Calculated properties

A (100)-oriented film of Fr2SnI4 (about 9 Å thick (on the ordered crystal's own axes)) was studied in HSE06, where its electron affinity (EA) equals 3.2 eV.
An atomically thin sheet of NbS2H in R3m (4 layers) was studied in r2SCAN+D3(BJ) (remark: doubtful), where its electron affinity (EA) equals 4.4 eV.
The (11-20) surface of ScAgTe2 in R3m (4.2 Å film) was studied in GGA-PBEsol, where its electron affinity (EA) equals 4.0 eV.
Cd replacing Ga (next to 1 In, 1 S and 2 Se) in a sheet of In3GaSe3S (1 in 4) was studied in LDA, where its electron affinity (EA) equals 5.6 eV.
MgCd4Se5(100) surface in I-4 (4.8 Å film) was studied in LDA, where its electron affinity (EA) equals 4.5 eV.
Within PBEsol+D3(BJ), the (010) surface of Ba4SbBr5 in C2/m (9.8 Å film) is found to have an electron affinity (EA) of 2.9 eV.
CaMnF6(100) surface in C2/m (7.8 Å film) was studied in HSE06, where its electron affinity (EA) equals 5.5 eV.
Within r²SCAN, WTiO4(100) surface in P21212 (4.6 Å film) is found to have an electron affinity (EA) of 5.1 eV.
Within GGA-PBEsol, the (10-10) surface of Rb2LiCrBr6 in P-3m1 (18.9 Å film) is found to have an electron affinity (EA) of 3.8 eV.
Within r2SCAN+D3(BJ), an atomically thin sheet of Bi2Sb3GaTe9 in Cm (2 layers) (remark: doubtful) is found to have an electron affinity (EA) of 4.8 eV.
ZnPo(110) surface in F-43m (6.7 Å film) was studied in r²SCAN, where its electron affinity (EA) equals 3.6 eV.
Within vdW-DF3-opt2, Zn6S5Te(100) surface in C2 (17.4 Å film) is found to have an electron affinity (EA) of 4.2 eV.
Within HSE06+D3(BJ), an atomically thin sheet of VTeSe4 in P-1 (1 layer) (remark: doubtful: this k-mesh is coarse for a metal) is found to have an electron affinity (EA) of 4.9 eV.
CdHg2STe2(100) surface in Cmc21 (13.3 Å film) was studied in LDA, where its electron affinity (EA) equals 4.6 eV.
Te substituting for I in a sheet of RhClI2 (1 in 16) was studied in HSE06 (remark: doubtful), where its electron affinity (EA) equals 4.9 eV.
Within r²SCAN, InAl2B2As5(11-20) surface in R3m (3.8 Å film) is found to have an electron affinity (EA) of 3.9 eV.